Simulation summary

According to DFT-LDA, the point defect P_{S} (next to 1 Ag, 1 In and 2 Sb) in InAgSbS4 (No. 74) (sublattice concentration 1/16) has a substitution energy of 1.18 eV.

According to GGA-PBEsol, the point defect As_{C} (next to 3 Nb and 1 Si) in Mo2NbSiC4 (No. 156) (sublattice concentration 1/16) has a substitution energy of 0.66 eV.